BaVMoO6 [C2] | r2SCAN+U | ⟨V_Bader⟩(Ba) 25.4 Å3 | ⟨V_Bader⟩(V) 6.9 Å3 | ⟨V_Bader⟩(Mo) 8.6 Å3 | ⟨V_Bader⟩(O) 15.1 Å3
Zr(O2)(SO4) [Pnma] | DFT (r2SCAN) | ⟨V_Bader⟩(Zr) 9.7 Å3 | ⟨V_Bader⟩(S) 3.4 Å3 | ⟨V_Bader⟩(O) 15.1 Å3
Au2Er7Te2 [C2/m, No. 12] | DFT (r2SCAN) | ⟨V_Bader⟩(Er) 20.6 Å3 | ⟨V_Bader⟩(Au) 37.1 Å3 | ⟨V_Bader⟩(Te) 38.3 Å3
Ba2La2Ge4O13 [C2/c] | DFT (r2SCAN) | ⟨V_Bader⟩(Ba) 24.4 Å3 | ⟨V_Bader⟩(La) 18.5 Å3 | ⟨V_Bader⟩(Ge) 8.1 Å3 | ⟨V_Bader⟩(O) 15.6 Å3
ZnFe14Ge [Cmmm, No. 65] | DFT (r2SCAN) | ⟨V_Bader⟩(Fe) 11.7 Å3 | ⟨V_Bader⟩(Zn) 12.0 Å3 | ⟨V_Bader⟩(Ge) 14.9 Å3
ReLiNaCl6 [P-31c, No. 163] | DFT (r2SCAN) | ⟨V_Bader⟩(Na) 9.7 Å3 | ⟨V_Bader⟩(Li) 3.6 Å3 | ⟨V_Bader⟩(Re) 13.4 Å3 | ⟨V_Bader⟩(Cl) 30.6 Å3
Mo2P3 [P-6m2, No. 187] | DFT (r2SCAN) | ⟨V_Bader⟩(Mo) 13.7 Å3 | ⟨V_Bader⟩(P) 16.9 Å3
AgLaSr2Se4 [P2/m, No. 10] | r2SCAN+rVV10 | ⟨V_Bader⟩(Ag) 21.9 Å3 | ⟨V_Bader⟩(Sr) 19.2 Å3 | ⟨V_Bader⟩(La) 22.0 Å3 | ⟨V_Bader⟩(Se) 36.2 Å3
MgZn2-type Cd2Ca | DFT (r2SCAN) | ⟨V_Bader⟩(Ca) 16.2 Å3 | ⟨V_Bader⟩(Cd) 29.2 Å3
AlCuP2Se6 [R3, No. 146] | r2SCAN+rVV10 | ⟨V_Bader⟩(Cu) 16.3 Å3 | ⟨V_Bader⟩(Al) 6.0 Å3 | ⟨V_Bader⟩(P) 15.1 Å3 | ⟨V_Bader⟩(Se) 29.6 Å3
GaZnEr [P6_3/mmc, No. 194] | DFT (r2SCAN) | ⟨V_Bader⟩(Er) 16.7 Å3 | ⟨V_Bader⟩(Zn) 18.7 Å3 | ⟨V_Bader⟩(Ga) 22.8 Å3
silicon(IV) oxide (SiO2) [Cmce, No. 64] | DFT (r2SCAN) | ⟨V_Bader⟩(Si) 2.7 Å3 | ⟨V_Bader⟩(O) 18.6 Å3
CaCu5-type Cu5La [P6/mmm, No. 191] | DFT (r2SCAN) | ⟨V_Bader⟩(La) 20.9 Å3 | ⟨V_Bader⟩(Cu) 14.5 Å3
AcLi2NaAs2 [P-3m1, No. 164] | DFT (r2SCAN) | ⟨V_Bader⟩(Na) 9.2 Å3 | ⟨V_Bader⟩(Li) 3.9 Å3 | ⟨V_Bader⟩(Ac) 27.1 Å3 | ⟨V_Bader⟩(As) 43.4 Å3
Cd2Na2TeO6 [C2/m, No. 12] | DFT (r2SCAN) | ⟨V_Bader⟩(Na) 8.6 Å3 | ⟨V_Bader⟩(Cd) 14.9 Å3 | ⟨V_Bader⟩(Te) 8.7 Å3 | ⟨V_Bader⟩(O) 15.6 Å3
Ga3Pt12Ge [P4/mmm, No. 123] | DFT (r2SCAN) | ⟨V_Bader⟩(Pt) 16.4 Å3 | ⟨V_Bader⟩(Ga) 10.2 Å3 | ⟨V_Bader⟩(Ge) 11.8 Å3
MnTlIBr2 [P2_1/m, No. 11] | r2SCAN+U+rVV10 | ⟨V_Bader⟩(Tl) 32.1 Å3 | ⟨V_Bader⟩(Mn) 14.4 Å3 | ⟨V_Bader⟩(I) 47.8 Å3 | ⟨V_Bader⟩(Br) 36.6 Å3
AcPdGa [P-6m2] | DFT (r2SCAN) | ⟨V_Bader⟩(Ac) 26.3 Å3 | ⟨V_Bader⟩(Pd) 26.3 Å3 | ⟨V_Bader⟩(Ga) 22.4 Å3
CoCuKBr5 [C2/c, No. 15] | r2SCAN+U+rVV10 | ⟨V_Bader⟩(K) 21.8 Å3 | ⟨V_Bader⟩(Cu) 12.4 Å3 | ⟨V_Bader⟩(Co) 13.8 Å3 | ⟨V_Bader⟩(Br) 36.1 Å3
SrIn2Ge2 [P-3m1] | DFT (r2SCAN) | ⟨V_Bader⟩(Sr) 20.4 Å3 | ⟨V_Bader⟩(In) 25.2 Å3 | ⟨V_Bader⟩(Ge) 31.5 Å3
Co2HfP2 [I4/mmm, No. 139] | DFT (r2SCAN) | ⟨V_Bader⟩(Hf) 12.7 Å3 | ⟨V_Bader⟩(Co) 10.4 Å3 | ⟨V_Bader⟩(P) 14.4 Å3
SnCuCe [P6_3mc, No. 186] | DFT (r2SCAN) | ⟨V_Bader⟩(Ce) 22.2 Å3 | ⟨V_Bader⟩(Cu) 19.1 Å3 | ⟨V_Bader⟩(Sn) 29.8 Å3
Ba2TaVS6 [C2/m] | DFT (r2SCAN) | ⟨V_Bader⟩(Ba) 26.1 Å3 | ⟨V_Bader⟩(Ta) 11.7 Å3 | ⟨V_Bader⟩(V) 9.4 Å3 | ⟨V_Bader⟩(S) 26.3 Å3
Rh9TiHf2 [P4/mmm, No. 123] | DFT (r2SCAN) | ⟨V_Bader⟩(Hf) 11.6 Å3 | ⟨V_Bader⟩(Ti) 8.9 Å3 | ⟨V_Bader⟩(Rh) 16.0 Å3
Rh2MgSi [P4/mmm, No. 123] | DFT (r2SCAN) | ⟨V_Bader⟩(Mg) 5.3 Å3 | ⟨V_Bader⟩(Rh) 19.9 Å3 | ⟨V_Bader⟩(Si) 9.5 Å3
Mo3WSe2S6 [P3m1, No. 156] | r2SCAN+rVV10 | ⟨V_Bader⟩(W) 12.9 Å3 | ⟨V_Bader⟩(Mo) 12.8 Å3 | ⟨V_Bader⟩(Se) 22.9 Å3 | ⟨V_Bader⟩(S) 21.2 Å3
BeLiRbF4 [P6_3, No. 173] | DFT (r2SCAN) | ⟨V_Bader⟩(Rb) 25.5 Å3 | ⟨V_Bader⟩(Li) 2.9 Å3 | ⟨V_Bader⟩(Be) 1.3 Å3 | ⟨V_Bader⟩(F) 16.5 Å3
TaW [P4/nmm] | DFT (r2SCAN) | ⟨V_Bader⟩(Ta) 16.0 Å3 | ⟨V_Bader⟩(W) 17.7 Å3
Nb2O14S3 [Pna2_1, No. 33] | DFT (r2SCAN) | ⟨V_Bader⟩(Nb) 9.8 Å3 | ⟨V_Bader⟩(S) 3.4 Å3 | ⟨V_Bader⟩(O) 16.2 Å3
L21 GaTaFe2 | DFT (r2SCAN) | ⟨V_Bader⟩(Fe) 12.8 Å3 | ⟨V_Bader⟩(Ta) 14.3 Å3 | ⟨V_Bader⟩(Ga) 13.3 Å3
Li3Dy2HoSe6 [C2/m] | DFT (r2SCAN) | ⟨V_Bader⟩(Li) 4.1 Å3 | ⟨V_Bader⟩(Dy) 16.1 Å3 | ⟨V_Bader⟩(Ho) 15.7 Å3 | ⟨V_Bader⟩(Se) 36.0 Å3
Pt2AgO6 [P-31m, No. 162] | DFT (r2SCAN) | ⟨V_Bader⟩(Ag) 14.7 Å3 | ⟨V_Bader⟩(Pt) 11.9 Å3 | ⟨V_Bader⟩(O) 11.2 Å3